Computed values

Crystal	Space group	Case	Method	Remark	Result
MgCu2Ag	Pmmn	(001) surface	learned potential, on a structure that it relaxed and DFT didn't	-	C adsorption energy from a machine-learned potential (structure relaxed with the same potential) 3.75 eV; E$_{ads}$(CO) from MLIP relaxation -0.18 eV; difference in adsorption energies (C minus CO) from geometry optimisation with a machine-learned force field 3.93 eV
Rh$_3$TiTe$_6$ (rhodium titanium telluride)	C2/m, no. 12	-	r2SCAN+rVV10	-	ρ 7.88 g/cm³; E$_{compound}$ − E$_{competing}$ phases 29 meV/atom; cohesive energy 4.29 eV/atom; DOS at the Fermi level 0.35 per eV per atom
BeZrTe (beryllium zirconium telluride)	I4/mmm, no. 139	-	DFT (r2SCAN)	-	enthalpy of formation -0.16 eV/atom
ordered K$_{0.2}$Na$_{0.8}$Cl	R$\bar{3}$m, no. 166	-	DFT (r2SCAN)	-	volume 23.7 A^3/atom
Sc-Mg compound ScMg$_2$	Cmcm, no. 63	-	DFT (r2SCAN)	-	enthalpy of formation 0.04 eV/atom
Sc$_2$BC$_2$ (110)	I4/mmm, no. 139	-	DFT (r2SCAN)	-	electron work function 3.22 eV
LaRhP (lanthanum rhodium phosphide)	I4$_1$md, no. 109	-	DFT (r2SCAN)	-	volume 20.6 A^3/atom
RbPmF4	P4/mmm	-	hybrid DFT (HSE06)	4f levels left out	computed min. direct gap 8.84 eV
ZnTe with 10^17.75 antimony dopant atoms per cubic centimetre, synthesized at 1000 °C with the anion share set to 0.2	-	-	VASP (PBEsol with hybrid band edges)	in holes, at the solubility limit	log10 of the doping limit per cubic centimeter 18.14
InBaSiH	R$\bar{3}$m, no. 166	-	r2SCAN+rVV10	-	volume 24.9 A^3/atom
Ta$_2$SiB$_2$ (001)	Pmmn, no. 59	-	r2SCAN+rVV10	-	E$_{surf}$ 2.43 J/m2
ScZrBBr2	R3m	-	rev-vdW-DF2	-	volume 21.1 A^3/atom
K$_5$TlI$_6$O$_{18}$	P3, no. 143	-	DFT (r2SCAN)	-	total magnetic moment per atom 0.00 Bohr magnetons per atom
full-Heusler HfCo$_2$Si	-	-	DFT (r2SCAN)	-	volume 13.0 A^3/atom
scheelite-type BaWO4	I41/a	-	DFT (r2SCAN)	-	r2SCAN high-frequency relative permittivity 3.27
La$_2$OsRhGe$_2$ (lanthanum osmium rhodium germanide)	P$\bar{4}$m2, no. 115	(001) slab	DFT (r2SCAN)	-	E$_{surf}$ 0.44 J/m2